Sc4Ag3Rh [Im-3m, #229]; WC (remark: doubtful: it includes the strain energy of another functional's geometry); energy of mixing from ScRh and ScAg in the Pm-3m structure 36.30 meV/atom